DFT results

tetragonal Cu2LaP2 (space group I4/mmm), (1 0 0) surface plane, slab thickness = 3.9 Å by GGA-PBEsol => surface energy σ 1.2 J m⁻²